Computed values

compound, symmetry, case, method, remark, surface energy per unit area [J m⁻²]
rhombohedral CoPdOSe(11-20), No. 160, 9.5-Å-thick slab, DFT (LDA), doubtful: it includes the strain energy of another functional's geometry, 0.50
orthorhombic distrontium germanide(110), -, 6.6-Å-thick slab, PBE+D3(BJ), doubtful: it includes the strain energy of another functional's geometry, 0.93
β-nickel diarsenide(100), -, 4.7-Å-thick slab, MACE-MPA-0 (machine-learned potential), -, 1.16
monoclinic VHfO4(010), No. 7, 14.8-Å-thick slab, DFT-PBE, -, 1.18